DFT results

compound  space group  case  method  ionization potential [eV]
1T-titanium disulfide(0001) slab  P-3m1  -  r²SCAN+D4  6.08
LaWBO6(001) slab  P21  -  DFT (r2SCAN)  8.93
K2CuTaO4  P4/mmm  (100) surface  DFT (r2SCAN)  3.03
BiNb3O9 (bismuth niobium oxide)  P21/m  (10-1) surface plane  DFT (r2SCAN)  6.56
Cs2PbTe3 (cesium lead telluride)  Pnma  (001) surface plane  r²SCAN+rVV10  3.24
Ba4Ti3O10  Cmce  (010) surface  r²SCAN+rVV10  3.81
Pb2La2O7 (lead lanthanum oxide)  Fd-3m  (110) surface plane  DFT (r2SCAN)  5.73
SiTe  Cmc21  (010) surface  r²SCAN+rVV10  4.70